First-principles data

* Fe₄Pd₄Ni₅(100) surface (I4/m), thickness t = 4.7 Å: PBEsol+DMFT maximum PM-phase persistent d-shell moment 2.902 μB, highest instantaneous on-site magnetic moment of the d electrons 3.010 μB
* Fe₂Ir (Cmcm): PBEsol+DMFT (remark: not the ground state) maximum PM-phase persistent d-shell moment 0.633 μB, highest instantaneous on-site magnetic moment of the d electrons 1.976 μB, effective mass enhancement 1.654
* Pd₅Se (C2/m): PBEsol+DMFT maximum PM-phase persistent d-shell moment 0.055 μB, highest instantaneous on-site magnetic moment of the d electrons 0.710 μB, effective mass enhancement 1.113
* MnFe (P-3m1): PBEsol+DMFT maximum PM-phase persistent d-shell moment 0.378 μB, highest instantaneous on-site magnetic moment of the d electrons 2.056 μB, effective mass enhancement 1.504
* MoCu₃Se₄ (P4̄3m): PBEsol+DMFT maximum PM-phase persistent d-shell moment 0.644 μB, highest instantaneous on-site magnetic moment of the d electrons 1.844 μB
* Ni9ZnSi2 (P4/mmm), neutral Zn vacancy, 48-atom cell: PBEsol+DMFT maximum PM-phase persistent d-shell moment 0.275 μB, highest instantaneous on-site magnetic moment of the d electrons 1.016 μB
* SrRuFeGe₂(100) surface (I4̄m2), thickness t = 6.1 Å: PBEsol+DMFT maximum PM-phase persistent d-shell moment 2.348 μB, highest instantaneous on-site magnetic moment of the d electrons 2.629 μB
* LaCoNi (P6̄m2), Hᵢ⁰ defect, supercell of 24 atoms: PBEsol+DMFT maximum PM-phase persistent d-shell moment 0.402 μB, highest instantaneous on-site magnetic moment of the d electrons 1.491 μB
* Pd₄Pt₄SiGe₃ (I4mm): PBEsol+DMFT maximum PM-phase persistent d-shell moment 0.000 μB, highest instantaneous on-site magnetic moment of the d electrons 0.713 μB, effective mass enhancement 1.016
* Ti₃MnPt₁₂ (P4/mmm): PBEsol+DMFT maximum PM-phase persistent d-shell moment 4.084 μB, highest instantaneous on-site magnetic moment of the d electrons 4.166 μB
* VCrFeSi (F-43m): PBEsol+DMFT maximum PM-phase persistent d-shell moment 0.451 μB, highest instantaneous on-site magnetic moment of the d electrons 1.915 μB, effective mass enhancement 1.414
* FeCo₂NiPd (P1̄): PBEsol+DMFT maximum PM-phase persistent d-shell moment 2.162 μB, highest instantaneous on-site magnetic moment of the d electrons 2.556 μB
* Hf₆VCN₆ (I4/mmm), F_N defect (site 1 of 3), 16.7% F doping: PBEsol+DMFT maximum PM-phase persistent d-shell moment 0.604 μB, highest instantaneous on-site magnetic moment of the d electrons 1.848 μB
* MgLaNi₂P₂ (P3̄m1), Zn_Mg defect, site fraction 1/4: PBEsol+DMFT maximum PM-phase persistent d-shell moment 0.058 μB, highest instantaneous on-site magnetic moment of the d electrons 0.953 μB
* TaMo₃Se₇Te (P3m1), V_Se⁰ defect (site 2 of 7), supercell of 36 atoms: PBEsol+DMFT maximum PM-phase persistent d-shell moment 0.062 μB, highest instantaneous on-site magnetic moment of the d electrons 1.770 μB
* MnHgTe2 (R-3m): PBEsol+DMFT maximum PM-phase persistent d-shell moment 3.177 μB, highest instantaneous on-site magnetic moment of the d electrons 3.399 μB
* L10 CoPt (P4/mmm), Pb_Co defect, site fraction 1/16: PBEsol+DMFT maximum PM-phase persistent d-shell moment 1.451 μB, highest instantaneous on-site magnetic moment of the d electrons 1.853 μB
* hexagonal Ni₃N: PBEsol+DMFT maximum PM-phase persistent d-shell moment 0.093 μB, highest instantaneous on-site magnetic moment of the d electrons 1.073 μB, effective mass enhancement 1.536
* Co₄Ag₅Cu₃ (P3m1), Au_Ag defect (site 5 of 5), 20% Au doping: PBEsol+DMFT maximum PM-phase persistent d-shell moment 1.427 μB, highest instantaneous on-site magnetic moment of the d electrons 1.812 μB
* TaFe₂Pt (I4̄m2): PBEsol+DMFT maximum PM-phase persistent d-shell moment 1.333 μB, highest instantaneous on-site magnetic moment of the d electrons 2.115 μB, effective mass enhancement 2.762
* double perovskite Sr₂CoNbO₆ (Fm3̄m), Sn_Co defect, site fraction 1/4: PBEsol+DMFT maximum PM-phase persistent d-shell moment 3.713 μB, highest instantaneous on-site magnetic moment of the d electrons 3.750 μB
* CoI₃ (R3̄), two-dimensional structure, 1L: PBEsol+DMFT maximum PM-phase persistent d-shell moment 0.000 μB, highest instantaneous on-site magnetic moment of the d electrons 1.285 μB